Calculated properties

| Compound | Case | Method | Remark | Height of the 0/-1 charge-state transition level above the valence band maximum of monoclinic HfO2 [eV] |
|---|---|---|---|---|
| O vacancy near the interface of monoclinic-phase HfO2(001) on an amorphous SiO2 layer | 0.2 Å into the monoclinic HfO2 from interface 1 | TASK | one site in one model; the same calculation in HSE06 missed its lab check | 4.92 |